Simulation summary

| Compound | Space group | Case | Theory | Remark | Result |
|---|---|---|---|---|---|
| Gd-doped wurtzite AlN with Gd on 8.33% of cation sites | - | (0001) film at -1% biaxial strain, one quasi-random Al44Gd4N48 cell, single domain | PBEsol | not checked against measurements | piezoelectric stress coefficient e$_{33}$ 1.50 C m⁻²; piezoelectric stress coefficient e$_{31}$ -0.71 C m⁻²; piezoelectric stress coefficient e$_{15}$ -0.44 C m⁻²; e$_{31}$,f -1.24 C m⁻² |
| H$_{2}$O adsorbed on the SiCl-precovered Si-terminated CoSi$_{2}$(111) surface (5.4 SiCl/nm²) | - | 1.12 nm² cell | rev-vdW-DF2 | this method missed its lab check on clean surfaces | binding energy to the surface (negative if bound) -0.48 eV; change in E$_{ads}$ with respect to the pristine surface (positive = less strongly bound) -0.14 eV |
| Gd- and Nb-codoped o-ZrO$_{2}$ (Pca2₁), Gd at 6.25% and Nb at 6.25% of the cation sublattice | - | stress-free, one quasi-random Zr28Gd2Nb2O64 cell, single domain, axis 1 the long one and 3 along the polarization as counted from fluorite | LDA | not checked against measurements | elastic modulus C44 83 GPa; elastic modulus C55 89 GPa; elastic modulus C66 125 GPa |
| the reaction RhH(PF3)4(g) + Al(C2H5)3(g) → RhAl(s) + 4 PF3(g) + 3 C2H4(g) + 2 H2(g) | - | - | ωB97M(2) with measured sublimation enthalpies and rev-vdW-DF2's formation energy of the solid | the same calculation in ωB97M-V missed its lab check | 298 K reaction enthalpy 2.49 eV |
| bixbyite In$_{2}$O$_{3}$ | Ia-3 | H–O defect pair ($\mathrm{H_{i}}$–$\mathrm{O_{i}}$), charge 0, spin 1/2, about C1 symmetry, nucleus: O with 2 In at 2.13 to 2.18 Å and 1 O at 2.42 Å, part of the defect and with the most spin | DD-PBE0 on HSE06 geometries | this charge is never the stable one | isotropic hyperfine parameter a for ¹⁷O -37.4 MHz; ¹⁷O dipolar hyperfine coupling T (A∥ = a$_{iso}$ + 2T) -118 MHz; oxygen-17 quadrupole coupling constant (QCC) -13.8 MHz; N↑ − N↓ in the atom's Voronoi cell 0.781 electrons |
| NH$_{2}$/NH-terminated amorphous Si$_{3}$N$_{4}$ (4.3 NH$_{2}$/nm², 4.3 NH/nm²) | - | reaction [C4H11N]* + HfCl4 → [C4H11N]·HfCl4* at a full inhibitor layer of butylamine (bound by BuNH2 → C4H11N*; 1.7 per nm²), 1.16 nm² cell | HSE06-D3(BJ)//r2SCAN+rVV10 | not checked against measurements; an unconfirmed saddle; its edge-sharing tetrahedra may be unusually reactive; one patch of a glass that a learned potential made; the reference layer relaxed to a lower form; the slab has a lower form | E$_{TS}$ relative to the separated reactants -0.92 eV; E$_{TS}$ − E$_{IS}$, with the adsorbed state as initial state (IS) 1.67 eV |
| an isolated pair of neutral Be and Zr atoms | - | lowest electronic state found | scalar-relativistic r2SCAN | - | ΔE from the lowest to the next-lowest electronic configuration found at R = 2 Å 0.39 eV; ΔE from the lowest to the next-lowest electronic configuration found at R = 2.2 Å 0.03 eV |
| 4H-SiC(0001), with one OH on each top Si atom | - | reaction Ru(tmm)(CO)3 → Ru(tmm)(CO)2* + CO (Ru(tmm)(CO)3 = tricarbonyl(trimethylenemethane)ruthenium), 0.98 nm² cell, gas at 10 Pa | transition-state theory on HSE06-D3(BJ)//r2SCAN+rVV10 | r2SCAN+rVV10 missed its lab check on sticking probabilities; a higher saddle may lie on the way; on the hexagonally stacked one of this polytype's two terraces | base-10 logarithm of the per-site net rate in s⁻¹ at 150 °C, assuming no competing reactions -16.4; base-10 logarithm of the per-site net rate in s⁻¹ at 250 °C, assuming no competing reactions -13.3; base-10 logarithm of the per-site net rate in s⁻¹ at 350 °C, assuming no competing reactions -11.1; base-10 logarithm of the per-site net rate in s⁻¹ at 450 °C, assuming no competing reactions -9.5 |